DFT results

## missing O atom with 2 H atoms added, near the boundary of amorphous Al₂O₃ on amorphous In₃GaZn₂O₈, in the amorphous Al₂O₃, 5.2 Å away from interface 1
DFT-r2SCAN results
remark: one site in one model; a nearby site is lower; a lower state of another sort isn't counted; a lower structure may be missing; the passivant doesn't stay bonded at the defect; not checked against measurements
binding energy (positive if bound) relative to 2 separate atoms of interstitial H 5.8 Å into the amorphous Al2O3 (Fermi level at the VBM of amorphous In3GaZn2O8): -0.99 eV
binding energy (positive if bound) relative to 2 separate atoms of interstitial H 5.8 Å into the amorphous Al2O3 (Fermi level at mid-gap of amorphous In3GaZn2O8): -0.99 eV